compound  case  theory  remark  result
a free-standing (100) film of 6 cation layers cut from β (C2/m) Ga2O3  indexed on a 12.2 × 3.0 × 5.8 Å cell, 2×1 cell, bare, doped with 2 Mg for Ga and 1 O vacancy per 35 Å² cell, dopants in the second cation layer  one-shot HSE06 on r2SCAN+rVV10 orbitals and geometries  not checked against measurements  solution energy (taking up rock-salt MgO and giving off β-Ga2O3) 0.775 eV per Mg
a free-standing (0001) film of 7 cation layers cut from α (corundum, R-3c) Al2O3  indexed on a 4.8 × 4.8 × 13.0 Å cell, 2×2 cell, bare, doped with 2 Mg for Al and 1 O vacancy per 78 Å² cell, dopants in the second cation layer  r2SCAN on r2SCAN+rVV10 geometries  not checked against measurements  solution energy (taking up rock-salt MgO and giving off corundum) 1.487 eV per Mg; change in vacuum-level offset upon doping (face nearer the dopants minus far face) -0.10 eV
unsupported (001) nanosheet comprising 6 cationic layers of m-HfO2 (P21/c)  2×1 cell, bare, doped with 1 Mg for Hf and 1 O vacancy per 53 Å² cell, dopants in the outermost cation layer  PBEsol on r2SCAN+rVV10 geometries  not checked against measurements  solution energy of magnesium for host + rock-salt MgO → Mg-doped host + monoclinic HfO2 -0.164 eV per Mg; change in vacuum-level offset upon doping (face nearer the dopants minus far face) -0.54 eV